Formula, Symmetry, Method, Number of 5d electrons per iridium atom in filled states, Normalized first moment of the occupied Ir 5d projected density of states about E_F [eV], Number of 4d electrons per silver atom in filled states, Normalized first moment of the occupied Ag 4d projected density of states about E_F [eV], Number of 2p electrons per boron atom in filled states, Normalized first moment of the occupied B 2p projected density of states about E_F [eV]
Ir₄Ag₂B₃, "Amm2, no. 38", DFT (r2SCAN), 7.9, -3.70, 9.8, -4.55, 2.5, -5.26